First-principles data

trigonal ScGa₄AlSb₆ (space group P3m1, trigonal) was studied in r2SCAN meta-GGA, where its directionally averaged hole effective mass (harmonic mean) equals 0.171 m₀. orthorhombic K₂NaIBr₂ (space group Immm, orthorhombic) was studied in DFT (PBEsol), where its directionally averaged hole effective mass (harmonic mean) equals 1.141 m₀, its polycrystalline shear modulus in the Voigt-Reuss-Hill approximation equals 8.13 GPa, its Hill Young's modulus EH equals 20.74 GPa, its Γ-point frequency of the computational cell's topmost phonon branch equals 132.4 cm^-1, its mixing enthalpy with respect to Immm K₂NaI₃ and Immm K₂NaBr₃ equals 6.366 meV per atom and its Hill-averaged Poisson ratio equals 0.276. rhombohedral Na₂SiTeO₆ (space group R3, rhombohedral) was studied in r2SCAN meta-GGA (remark: doubtful), where its directionally averaged hole effective mass (harmonic mean) equals 5.531 m₀. Within r2SCAN meta-GGA, tetragonal Ca₂TeH₂ (space group I4/mmm, tetragonal) is found to have a directionally averaged hole effective mass (harmonic mean) of 0.526 m₀. Within DFT (PBEsol), rhombohedral Rb₄SeTe (space group R-3m, rhombohedral) (remark: doubtful) is found to have a directionally averaged hole effective mass (harmonic mean) of 2.345 m₀. rhombohedral Sr₃Be₃Sb₂AsH₃ (space group R3, rhombohedral) was studied in HISS+SOC, where its directionally averaged hole effective mass (harmonic mean) equals 0.508 m₀, its polycrystalline shear modulus in the Voigt-Reuss-Hill approximation equals 45.77 GPa, its Hill Young's modulus EH equals 108.1 GPa, its Γ-point frequency of the computational cell's topmost phonon branch equals 1514 cm^-1, its mixing enthalpy with respect to P3m1 SrBeAsH and P3m1 SrBeSbH equals 6.960 meV per atom and its Hill-averaged Poisson ratio equals 0.181. Within r2SCAN+D3(BJ), rhombohedral Ca₂AuO₂Br (space group R-3m, rhombohedral) (remark: doubtful) is found to have a directionally averaged hole effective mass (harmonic mean) of 7.325 m₀. tetragonal Rb₂CdBr₄ (space group I4/mmm, tetragonal) was studied in HSE06 hybrid DFT (remark: doubtful), where its directionally averaged hole effective mass (harmonic mean) equals 0.754 m₀. MgAg2GeS4 (space group I-4) was studied in DFT (PBEsol), where its directionally averaged hole effective mass (harmonic mean) equals 0.579 m₀, its polycrystalline shear modulus in the Voigt-Reuss-Hill approximation equals 17.32 GPa, its Hill Young's modulus EH equals 47.68 GPa, its C11 equals 78.88 GPa and its C12 equals 57.72 GPa. Within DFT (PBEsol), triclinic CsSnGaF₆ (space group P1, triclinic) (remark: doubtful) is found to have a directionally averaged hole effective mass (harmonic mean) of 2.457 m₀. Within mTASK, orthorhombic Ga₄PAsSb₂ (space group Pmm2, orthorhombic) is found to have a directionally averaged hole effective mass (harmonic mean) of 0.128 m₀. monoclinic B₂Al₂PAs₃ (space group Cm, monoclinic) was studied in DFT-LDA, where its directionally averaged hole effective mass (harmonic mean) equals 0.303 m₀. K2Li2SSe (space group P4mm) was studied in BLYP (remark: doubtful), where its directionally averaged hole effective mass (harmonic mean) equals 1.191 m₀. Within DFT-LDA, rhombohedral MgCdO₂ (space group R3m, rhombohedral) (remark: doubtful) is found to have a directionally averaged hole effective mass (harmonic mean) of 0.602 m₀. RbBaSb (space group P63/mmc) was studied in MVS, where its directionally averaged hole effective mass (harmonic mean) equals 0.227 m₀. Within DFT (PBEsol), monoclinic KHBr₂ (space group C2/c, monoclinic) (remark: doubtful) is found to have a directionally averaged hole effective mass (harmonic mean) of 1.188 m₀. Within mTASK, monoclinic Sr₂CaSnTe₄ (space group P2/m, monoclinic) is found to have a directionally averaged hole effective mass (harmonic mean) of 0.731 m₀. monoclinic K₂YInO₄ (space group P2/m, monoclinic) was studied in DFT (PBEsol) (remark: doubtful), where its directionally averaged hole effective mass (harmonic mean) equals 1.231 m₀. Within MVS, CdTiN2 (space group R-3m) is found to have a directionally averaged hole effective mass (harmonic mean) of 0.344 m₀. Within r2SCAN meta-GGA, ScAgZrS4 (space group Imma) is found to have a directionally averaged hole effective mass (harmonic mean) of 0.416 m₀. Within rVV10, rhombohedral CsTlZrBr₆ (space group R3, rhombohedral) (remark: doubtful) is found to have a directionally averaged hole effective mass (harmonic mean) of 1.352 m₀. Within DFT-LDA, tetragonal RbHI₂ (space group I4/mcm, tetragonal) is found to have a directionally averaged hole effective mass (harmonic mean) of 0.817 m₀. Within r2SCAN meta-GGA, ZrHgSe2 (space group R-3m) is found to have a directionally averaged hole effective mass (harmonic mean) of 0.309 m₀. monoclinic Cs₄Sn₄Br₅Cl₇ (space group Pm, monoclinic) was studied in r2SCAN+D3(BJ) (remark: doubtful), where its directionally averaged hole effective mass (harmonic mean) equals 2.479 m₀. Within r2SCAN meta-GGA, trigonal BeZn₃SSe₃ (space group P3m1, trigonal) is found to have a directionally averaged hole effective mass (harmonic mean) of 0.399 m₀. Within DFT-LDA, GaSc2AlN4 (space group Pmmm) (remark: doubtful: the gap is so narrow that the bands may be inverted) is found to have a directionally averaged hole effective mass (harmonic mean) of 0.280 m₀. Within mTASK, rhombohedral Ba₂HgO₃ (space group R-3m, rhombohedral) is found to have a directionally averaged hole effective mass (harmonic mean) of 2.084 m₀. Within HISS, Sr2Si2AsP3 (space group C2) is found to have a directionally averaged hole effective mass (harmonic mean) of 0.382 m₀, a polycrystalline shear modulus in the Voigt-Reuss-Hill approximation of 26.98 GPa, a Hill Young's modulus EH of 70.40 GPa, a Γ-point frequency of the computational cell's topmost phonon branch of 512.8 cm^-1, a mixing enthalpy with respect to I-42d SrSiAs₂ and I-42d SrSiP₂ of 1.849 meV per atom and a Hill-averaged Poisson ratio of 0.305. monoclinic RaBaSrSe₃ (space group C2/m, monoclinic) was studied in r2SCAN meta-GGA, where its directionally averaged hole effective mass (harmonic mean) equals 0.515 m₀, its Γ-point frequency of the computational cell's topmost phonon branch equals 165.0 cm^-1 and its mixing enthalpy with respect to P-3m1 RaSr₂Se₃ and P-3m1 RaBa₂Se₃ equals 11.12 meV per atom. Within DFT (PBEsol), tetragonal CdZn₄Te₄S (space group I-4, tetragonal) is found to have a directionally averaged hole effective mass (harmonic mean) of 0.212 m₀, a polycrystalline shear modulus in the Voigt-Reuss-Hill approximation of 23.09 GPa, a Hill Young's modulus EH of 60.38 GPa, a C11 of 77.90 GPa and a C12 of 36.28 GPa. tetragonal RbNaMg₂As₂ (space group P4mm, tetragonal) was studied in SG4 (remark: doubtful), where its directionally averaged hole effective mass (harmonic mean) equals 0.582 m₀. Within r2SCAN meta-GGA, orthorhombic SrPbHf₂O₆ (space group Imm2, orthorhombic) is found to have a directionally averaged hole effective mass (harmonic mean) of 1.847 m₀.